Calculations on Al substituting for In, with F added, near the a-HfO2/a-In2O3 interface (3.0 angstroms inside the In2O3 (amorphous) from interface 1) with r²SCAN (remark: one site in one model; a metastable level in HSE06; the glass itself may hold the carrier; includes a wider rearrangement of the stack; the same calculation in HSE06 missed its lab check) yield a 0/-1 CTL referenced to the VBM of amorphous In2O3 of 0.17 eV.